Calculated properties

## CNH2(a) → NH2(a) + C(a) on the Si-terminated (111) face of the C54 polymorph of TiSi2
harmonic transition-state theory on RPBE//rev-vdW-DF2 results
remark: the surface itself rearranges
log10 of the backward rate constant in s⁻¹ (300 °C, per site at unit coverages): 0.3

## surface reaction Al(N(CH3)2)2(ads) + NiCl2(ads) → Al(N(CH3)2)2Cl(ads) + NiCl(ads) on Al/Ni-terminated NiAl(110)
harmonic transition-state theory on rev-vdW-DF2 results
remark: this method missed its lab check on barriers
log10 of the backward rate constant in s⁻¹ (300 °C, per site at unit coverages): 9.0

## H–H bond cleavage (H2* → 2 H*) on Ru(0001) at a Cp precoverage of 1.3 per nm², 1.59 nm² cell
harmonic transition-state theory on optB88-vdW//rev-vdW-DF2 results
remark: the same calculation in rev-vdW-DF2 missed its lab check on clean surfaces' barriers
log10 of the backward rate constant in s⁻¹ (300 °C, per site at unit coverages): 7.4
log10 of the reaction probability per collision from the gas (300 °C, if the layer doesn't block it): 0.0

## decomposition of surface-bound HCOOH to surface-bound CHOH and O on Mo(110) with 5.3 coadsorbed Cl atoms per nm², 1.12 nm² cell
harmonic transition-state theory on RPBE//rev-vdW-DF2 results
remark: the barrier may be too high, as the path starts above the reactants' lowest state; the layer rearranges into a higher form than its reference, and a lower one may exist
log10 of the backward rate constant in s⁻¹ (300 °C, per site at unit coverages): 1.7

## RhF* dissociation to Rh* and F* on Rh(111) at a preadsorbed B coverage of 23.8 nm⁻², 1.01 nm² cell
harmonic transition-state theory on RPBE//rev-vdW-DF2 results
remark: the surface itself rearranges; the layer rearranges into a lower form than its reference; an adsorbed state may be short-lived; the layer has a lower arrangement that the search missed; the saddle has no imaginary mode on a rigid slab; counts from the reactant's rearranged layer
log10 of the backward rate constant in s⁻¹ (300 °C, per site at unit coverages): -2.6

## the reaction Al(N(CH3)3)* → Al* + N(CH3)3* on Al-terminated RuAl(100)
harmonic transition-state theory on RPBE//rev-vdW-DF2 results
remark: a lower minimum than the products' lies just after the saddle; only an estimate, as no saddle converged
log10 of the backward rate constant in s⁻¹ (300 °C, per site at unit coverages): 10.0

## conversion of adsorbed Al(C2H5)3 and adsorbed TiCl4 into adsorbed Al(C2H5)3Cl and adsorbed TiCl3 on Al-terminated Al3Ti(110)
harmonic transition-state theory on rev-vdW-DF2 results
remark: this method missed its lab check on barriers; only an estimate, as no saddle converged; a reactant or product has no intact minimum
log10 of the backward rate constant in s⁻¹ (300 °C, per site at unit coverages): 6.0

## Al(CH3CH(CH2)CH3)3Cl* + Ir(CO)3* → Al(CH3CH(CH2)CH3)2Cl* + Ir(CH3CH(CH2)CH3)(CO)3* on the Al/Ir-terminated IrAl(110) surface
harmonic transition-state theory on RPBE//rev-vdW-DF2 results
remark: an adsorbate has partly split; the barrier may be far too high, as the path may not begin at the reactant's lowest pose; the path may not begin at the reactant's pose
log10 of the backward rate constant in s⁻¹ (300 °C, per site at unit coverages): -7.2

## reaction Al(CH3CH(CH2)CH3)3Cl* + TiCl3* → Al(CH3CH(CH2)CH3)2Cl* + Ti(CH3CH(CH2)CH3)Cl3* on Al-terminated γ-TiAl(110)
harmonic transition-state theory on RPBE//rev-vdW-DF2 results
log10 of the backward rate constant in s⁻¹ (300 °C, per site at unit coverages): 3.9

## reaction CH4* → CH3* + H* on Al-terminated θ-CuAl2(001) precovered with 8.2 CH3 per nm², 1.46 nm² cell
harmonic transition-state theory on RPBE//rev-vdW-DF2 results
remark: the surface itself rearranges; the layer rearranges into a higher form than its reference, and a lower one may exist
log10 of the backward rate constant in s⁻¹ (300 °C, per site at unit coverages): 1.2

## splitting of CHCC* into CH* + C2* on the mixed aluminum/cobalt-terminated CoAl(110) surface
harmonic transition-state theory on optB88-vdW//rev-vdW-DF2 results
remark: the same calculation in rev-vdW-DF2 missed its lab check on barriers; the program warned about an electronic state; the barrier may be too low, as DFT didn't follow the whole path
log10 of the backward rate constant in s⁻¹ (300 °C, per site at unit coverages): 4.7

## C2H5* → CH3CH* + H* on the Si-terminated tetragonal WSi2(112) surface
harmonic transition-state theory on RPBE//rev-vdW-DF2 results
remark: the surface itself rearranges; the barrier may be too low, as DFT didn't follow the whole path
log10 of the backward rate constant in s⁻¹ (300 °C, per site at unit coverages): 2.6

## transfer of one hydrogen atom from adsorbed Mo(NH2)(CO)2 to the Mo/N-terminated β-Mo2N(001) surface to leave adsorbed Mo(NH)(CO)2
harmonic transition-state theory on r2SCAN+rVV10//rev-vdW-DF2 results
remark: the same calculation in rev-vdW-DF2 missed its lab check on barriers
log10 of the backward rate constant in s⁻¹ (300 °C, per site at unit coverages): -0.2

## cyclo[CH(SiI2)CHCHCHCH](ads) → C5H5(ads) + SiI2(ads) over Co/Si-terminated CoSi (100)
harmonic transition-state theory on optB88-vdW//rev-vdW-DF2 results
remark: the same calculation in rev-vdW-DF2 missed its lab check on barriers; the barrier may be far too high, as the path may not begin at the reactant's lowest pose
log10 of the backward rate constant in s⁻¹ (300 °C, per site at unit coverages): 5.4

## CH3CH* → CH3* + CH* on Si-terminated tetragonal MoSi2(112)
harmonic transition-state theory on r2SCAN+rVV10//rev-vdW-DF2 results
remark: the same calculation in rev-vdW-DF2 missed its lab check on barriers; the surface itself rearranges
log10 of the backward rate constant in s⁻¹ (300 °C, per site at unit coverages): -11.3

## fragmentation of surface-bound SiIN(C(CH3)(NCH3))(CH3) into SiI and N,N'-dimethylacetamidinate (Me-amd) adsorbates on IrSi(011) with silicon termination (lattice constants b < a < c), Me-amd: N,N'-dimethylacetamidinate
harmonic transition-state theory on rev-vdW-DF2 results
remark: this method missed its lab check on barriers; an adsorbate has partly split
log10 of the backward rate constant in s⁻¹ (300 °C, per site at unit coverages): 10.3

## CH2N_ads → HCN_ads + H_ads on silicon-terminated NbSi2(10-12)
harmonic transition-state theory on rev-vdW-DF2 results
remark: this method missed its lab check on barriers
log10 of the backward rate constant in s⁻¹ (300 °C, per site at unit coverages): 2.9

## the reaction cyclo[CH2CH2CH2CH2CH2]* → cyclo[CH2CH2CH2CH2CH]* + H* on Hf/N-terminated HfN(100)
harmonic transition-state theory on RPBE//rev-vdW-DF2 results
remark: the program warned about an electronic state
log10 of the backward rate constant in s⁻¹ (300 °C, per site at unit coverages): -0.7
log10 of the reaction probability per collision from the gas (300 °C): -17.2

## *Al(Me-amd)I → *AlI + *Me-amd on RhAl(110) (Al/Rh termination), Me-amd: N,N'-dimethylacetamidinate
harmonic transition-state theory on rev-vdW-DF2 results
remark: this method missed its lab check on barriers; DFT didn't follow the whole path
log10 of the backward rate constant in s⁻¹ (300 °C, per site at unit coverages): 11.2

## reaction Pt(CH3)2(CO)* → Pt(CH3)2* + CO* on Si-terminated PtSi(011) (axes b < a < c)
harmonic transition-state theory on optB88-vdW//rev-vdW-DF2 results
remark: the same calculation in rev-vdW-DF2 missed its lab check on barriers; a pose with a barely broken bond is lower
log10 of the backward rate constant in s⁻¹ (300 °C, per site at unit coverages): 9.3

## C4* (star) → CCC* + C* on CoSi2(111) (Si-terminated), star-C4: three bare carbon atoms around a fourth
harmonic transition-state theory on optB88-vdW//rev-vdW-DF2 results
remark: the same calculation in rev-vdW-DF2 missed its lab check on barriers; the surface itself rearranges; a lower minimum than the products' lies just after the saddle
log10 of the backward rate constant in s⁻¹ (300 °C, per site at unit coverages): 4.2

## the reaction WO2Br2* → WOBr2* + O* on W(110)
harmonic transition-state theory on r2SCAN+rVV10//rev-vdW-DF2 results
remark: the same calculation in rev-vdW-DF2 missed its lab check on barriers; the barrier may be far too high, as the path may not begin at the reactant's lowest pose; no saddle, as the path falls straight to the products; further bonds break past the saddle
log10 of the backward rate constant in s⁻¹ (300 °C, per site at unit coverages): 5.7
log10 of the reaction probability per collision from the gas (300 °C): 0.0

## reaction ScCp2Cl* + H* → ScCpCl* + CpH* on Sc/Si-terminated ScSi(010) (axes c < a < b)
harmonic transition-state theory on rev-vdW-DF2 results
remark: this method missed its lab check on barriers; the program warned about an electronic state; the saddle is only one stage's, and another may be higher; DFT didn't follow the whole path
log10 of the backward rate constant in s⁻¹ (300 °C, per site at unit coverages): 9.9